r²SCAN+rVV10 predicts that a free-standing ZrO2 slab (parent phase: polar orthorhombic Pca21, orientation: (101), cation layers: 8) (polar axis c, each side gains 1 HCl for every 37 Å² cell, face names follow the film's polarization when cut) (remark: not checked against measurements; the film left that phase as it relaxed, and what it became depends on the search) has a change from the bulk in the spacing between cation layers 7 and 8 (counted from the polarization's positive face) of -20.2 %. r²SCAN+rVV10 predicts that a free-standing (101) film of 8 cation layers cut from polar orthorhombic (Pca21) Hf0.5Zr0.5O2 (polar axis c, Hf and Zr in alternate planes, with 3 H2O taken up on each face and 1 × (H⁺ taken off on the positive face and H⁺ added on the negative face) per 37 Å² cell) (remark: not checked against measurements) has a change from the bulk in the spacing between cation layers 7 and 8 (counted from the polarization's positive face) of -1.8 %.